Computed values

crystal & symmetry & case & method & remark & result \\
\hline
β-Si$_{3}$N$_{4}$(0001) terminated with 6.0 NH$_{2}$ and 6.0 NH groups per nm² & - & reaction N-H* + SiH(NMe2)3 → N-Si(NMe2)3* + H2 (first ligand exchange), 1.50 nm² cell & HSE06-D3(BJ)//r2SCAN+rVV10 & r2SCAN+rVV10 missed its lab check on barriers; includes a rearrangement after desorption & overall activation energy, largest rise from any state to a later one, with desorption included 1.95 eV \\
α-quartz SiO2 & P3221 & Mg on Si's site, net spin 1 μB at charge +1 and 0 μB at charge 0 & r2SCAN meta-GGA & it has rearranged away from the named sites; the same atoms are lower as another defect; the spin is unsure & offset ΔQ of the potential energy curve minima for charge states +1 and 0 2.42 amu^½ Å; largest atom displacement on changing charge state, +1/0 0.27 Å \\
low-density non-crystalline InGaZnO$_{4}$ (mass density 5.24 g/cm³) & - & O atom (neighbours Ga at 1.90 Å (which has 4 O), Ga at 1.93 Å (5 O), In at 2.06 Å (4 O); 2.32 Å from the defect) at an O vacancy (charge +2; the missing O was bonded to 1 In, 1 Ga and 1 Zn; nearest metals Ga at 2.1 Å, In at 2.4 Å, Zn at 2.4 Å, Zn at 2.8 Å and In at 3.2 Å) & LAK on r2SCAN geometries & such values missed their lab check; a learned potential made the glass & oxygen-17 quadrupolar coupling C_Q 5.87 MHz; EFG asymmetry parameter η 0.09 \\
bare Ru(0001) surface & - & reaction Ru(EtCp)(dmpd) → C14H19Ru* + H* (by C-H scission; Ru(EtCp)(dmpd) = (2,4-dimethylpentadienyl)(ethylcyclopentadienyl)ruthenium) at a full inhibitor layer of trimethoxy(propyl)silane (bound by Si(nPr)(OMe)3 → SiC6H15O3* + ½ H2; 1.9 per nm²), 1.57 nm² cell, gas at 10 Pa & transition-state theory on optB88-vdW//r2SCAN+rVV10 & not checked against measurements; a product has no bond to the surface, and might desorb; an unconfirmed saddle; assumes that the H is carried off; with estimated vibrations & lg(r$_{net}$ / s⁻¹) per site, competing pathways excluded, T = 150 °C -12.2; lg(r$_{net}$ / s⁻¹) per site, competing pathways excluded, T = 250 °C -10.1; lg(r$_{net}$ / s⁻¹) per site, competing pathways excluded, T = 350 °C -8.6 \\
otherwise H-covered 2×1 Si(001) under an in-plane strain of −3.0% & - & reaction Cl* + H* → HCl(g) (recombinative desorption) with one atom from each of two neighbouring top atoms that aren't dimerised (SiH-Cl and SiH-H), 2.22 nm² cell & r2SCAN+rVV10 & not checked against measurements & net reaction energy to the desorbed, separated products 0.85 eV; ΔE$_{rxn}$ (adsorbed products, before desorption) 0.72 eV; E$_{des}$ (product) 0.13 eV \\
pseudomorphically strained Zr thin film on an adsorbate-free Ti-terminated TiN(111) substrate & - & 2 monolayers & r2SCAN+rVV10 & the slab's magnetism may be an artefact & work function (WF) 4.44 eV; nearest-neighbor distance from the first layer to substrate Ti 3.03 Å; q$_{Bader}$ per atom (first layer) -0.01 e; top-layer spin magnetic moment per atom (Hirshfeld, absolute value) 0.53 Bohr magnetons; ε$_{d}$ − E$_{F}$ (top layer) 1.64 eV \\
gaseous BH(NH2)2 & - & name: diaminoborane & binary-encounter-Bethe (BEB) theory on Hartree-Fock orbitals with an ωB97M-V threshold & not checked against measurements & peak electron-impact TICS 7.26 Å²; E(σ$_{max}$) for electron-impact ionization 78 eV \\
wz-GaN with a cation-site La concentration of 16.7% & - & (0001) film at +3% biaxial strain, one quasi-random Ga40La8N48 cell & DFT-LDA & not checked against measurements & cell parameter a 3.384 Å; unit-cell parameter c 5.169 Å \\
α-Al2O3 & R-3c & S on O's site, net spin 1 μB at charge +1 and 0 μB at charge 0 & DD-r2SCAN + one-dimensional multiphonon theory with HSE06 coupling & one charge is never the lowest (negative U); such values missed their lab check badly, and real capture can be far faster & direct nonradiative multiphonon hole capture cross section at room temperature, initial charge state 0 9.1e-19 cm² \\
tetragonal (P42/nmc) ZrO2 with Ba on 3.12% of the cation sites and compensating vacancies on 1.56% of the O sites & - & clamped to the polar phase's (111) plane at -2% biaxial strain, in its own lowest orientation, one quasi-random Zr31BaO63 cell & r2SCAN+rVV10 & the tetragonal cell is distorted, and is tetragonal only on average & unit-cell volume per cation site 33.97 Å^3; average in-plane normal stress, (σ$_{1}$ + σ$_{2}$)/2, tension positive -2.0 GPa \\
m-HfO$_{2}$ & - & V$_{\mathrm{Hf}}$, net spin 1 μB at charge -3 and 0 μB at charge -4 & HSE06 hybrid DFT & one charge is never the lowest (negative U); the carrier changes its orbital on the way; the host also self-traps holes; from an extrapolated curve; such barriers missed their lab check, and real ones can be far lower & classical thermal barrier for hole capture from the 1D configuration-coordinate model, starting charge state -4 0.06 eV \\
porous OSG low-k dielectric (SiCOH) with Si:CH3 = 3:2 (represented by Si$_{27}$C$_{18}$O$_{45}$H$_{54}$) & - & one HCl molecule, at one cell's lowest site, centred 3.08 Å from the nearest atom of the undisturbed glass, closest contact H to O 1.89 Å & PBE0-D3(BJ) on r2SCAN+rVV10 geometries & not checked against measurements; the glass is a bond-switching model & incorporation energy E$_{inc}$ (free-gas reference, negative means bound) -0.43 eV \\
the gas-phase ion-pair formation e⁻ + BCl2(O2CH) → BCl2⁺ + O2CH⁻ + e⁻ & - & - & ωB97M-V//ωB97X-D3(BJ) & not checked against measurements & reaction threshold energy from thermochemistry at 0 K 9.41 eV \\
near-interface V_O, monoclinic ZrO$_{2}$(001) on amorphous SiO$_{2}$ & - & 4.9 Å into the amorphous SiO2 from interface 1, at a site bonded to 2 Si & HSE06 hybrid DFT & one site in one model; this method missed its lab check & CTL (+2/0) relative to the m-ZrO$_{2}$ VBM 1.63 eV; (+2/0) charge transition level below the CBM of monoclinic ZrO$_{2}$ 3.58 eV; +2/0 CTL referenced to the VBM of amorphous SiO$_{2}$ 2.18 eV; depth of the (+2/0) defect level below the conduction band edge of amorphous SiO$_{2}$ 5.29 eV \\
decomposition of adsorbed Mo(NH$_{3}$)F$_{5}$ to adsorbed MoF$_{5}$ and NH$_{3}$ over the Mo/N-terminated (001) surface of β-Mo$_{2}$N & - & - & rev-vdW-DF2 & this method puts whole depositions too far uphill; the program warned about an electronic state & energy change of the surface reaction, each species adsorbed on its own -1.49 eV \\
BuOH adsorbed on bare RuO2(110) & - & coverage 0.85 per nm², intact & vdW-DF2 & - & length of the shortest adsorbate-to-surface O-Ru bond 2.22 Å \\
the reaction SiI* → I* + Si* on Si-terminated IrSi(011) (axes b < a < c) & - & - & optB88-vdW//rev-vdW-DF2 & the same calculation in rev-vdW-DF2 missed its lab check; an adsorbate has partly split & E$_{a}$ from the adsorbed reactant 0.07 eV \\
zinc blende SiC & - & Cl$_{\mathrm{i}}$ & HSE06 hybrid DFT & a lower state may be missing; this method missed its lab check & donor level (+1/0) above E$_{v}$ 2.15 eV; donor level (+1/0) below E$_{c}$ 0.08 eV \\
gas-phase dissociative ionization e⁻ + InMe(NH3) → In(NH3) + CH3⁺ + 2 e⁻ & - & - & B2GP-PLYP-D3(BJ)//ωB97X-D3(BJ) & not checked against measurements & reaction threshold energy from thermochemistry at 0 K 12.00 eV \\
amorphous Ta$_{2}$O$_{5}$ with 4.7 OH/nm² & - & reaction O-H* + MoO2Cl2 → O-MoO2Cl* + HCl at a full inhibitor layer of bis(dimethylamino)dimethylsilane (bound by SiMe2(NMe2)2 + H* → SiC4H12N* + C2H7N; 3.1 per nm²), 1.27 nm² cell, gas at 10 Pa & transition-state theory on r2SCAN+rVV10 & not checked against measurements; an unconfirmed saddle; one patch of a glass that a learned potential made; the separated products may be too high; the slab has a lower form; with estimated vibrations & lg(r$_{net}$ / s⁻¹) per site, competing pathways excluded, T = 250 °C -5.3; lg(r$_{net}$ / s⁻¹) per site, competing pathways excluded, T = 400 °C -4.4; lg(r$_{net}$ / s⁻¹) per site, competing pathways excluded, T = 550 °C -3.7 \\
Mo & Im$\bar{3}$m & edge dislocation with Burgers vector along ⟨100⟩, Burgers vector ⟨100⟩, line along ⟨011⟩, glide plane (011), dipole array with cores 20 Å apart & RPBE on PBEsol geometries & not checked against measurements & total dislocation energy per unit length, core plus elastic 2.351 eV/Å \\
ceria (CeO$_{2}$) & - & Li$_{\mathrm{i}}$ & DD-RSH-CAM & this charge state isn't settled & d$_{min}$(Li–O), q = +1 2.29 Å; d$_{min}$(Li–O), q = 0 2.31 Å \\
Mn(CO)5H(cr) & - & C2/c molecular crystal with 4 formula units in the primitive unit cell & r2SCAN-D4//rev-vdW-DF2 & the same calculation in rev-vdW-DF2 missed its lab check on differences between like compounds & ΔE$_{sub}$ (static, no vibrations) 60.7 kJ mol⁻¹; Δ$_{sub}$H at 298 K 56.1 kJ mol⁻¹; dispersion component (D4) of the static energy of sublimation 36.3 kJ mol⁻¹ \\
gas-phase dissociative ionization e⁻ + PH(NMe2) → P(NMe2) + H⁺ + 2 e⁻ & - & - & ωB97M-V//ωB97X-D3(BJ) & not checked against measurements & reaction threshold energy from thermochemistry at 0 K 16.55 eV \\